Calculated properties

Calculations on the polar o-phase of ZrO2 (Pca2₁) (coherent (nucleation-free) switching through Pbcm, oxygen shifting across the cation planes, (001) film, -1% biaxial strain) with r²SCAN+rVV10 (remark: this method missed its lab check; real films switch at far lower fields) yield an intrinsic Ec from the steepest slope of the path (forward) of 14.0 MV/cm and a theoretical intrinsic coercivity from the steepest slope of the polarization-reversal path, backward of 14.0 MV/cm.